Calculated properties

pyrite-type ZnSe2 (Pa-3) by r2SCAN → mass per unit volume 5.91 g cm⁻³, E_hull (compound itself excluded from the hull) 135 meV/atom, E_coh 2.61 eV/atom
Ca2 Cl1 N1 (R3̄m, rhombohedral) by HSE06 → computed band gap 3.56 eV
Au2 Ba1 Ge1 Se4 (C222₁, orthorhombic) by r2SCAN+rVV10 → bulk elastic modulus 35 GPa
YSi3 (I4/mmm) by r2SCAN → crystal elongation from the Wulff construction 1.13, Wulff shape flatness 1, Wulff area ratio A_{hkl}/A_total for the dominant form 30 %, weighted surface energy of the Wulff shape 0.89 J m⁻², nanoparticle formation energy (size 5 nm) -0.197 eV/atom, Wadell sphericity of the Wulff polyhedron 0.94
(110) G-phase Mg₆Ni₁₆Ge₇ surface by RPBE → RPBE-calculated adsorption energy E_ads for OH -1.12 eV, Cl adsorption energy (RPBE) -1.67 eV, ΔE_Cl* − ΔE_OH* from RPBE -0.548 eV
Y3Cu3Sb4 (I-43d) by HSE06 → computed smallest direct gap 0.69 eV, computed E_gap with SO coupling 0.50 eV
(100) As1 C3 F8 N3 surface (C2/c, monoclinic) by r2SCAN+rVV10 → E_surf 0.15 J m⁻²
weberite Cd₂Sb₂O₇ by r2SCAN → E_form -1.54 eV/atom
Au1 C16 Si15 (Cm, monoclinic) by r2SCAN → net magnetic moment μ 0.00 μB per atom
Li1 O8 U3 (P6̄, hexagonal) by HSE06 → computed smallest direct gap 3.53 eV, mass per unit volume 8.27 g cm⁻³, E_hull (compound itself excluded from the hull) 14 meV/atom
C3 Ga1 Y3 (Pmma, orthorhombic) by r2SCAN+rVV10 → E_form -0.56 eV/atom
(210) N1 Zr2 surface (P4₂/mnm, tetragonal) by r2SCAN → E_surf 2.03 J m⁻²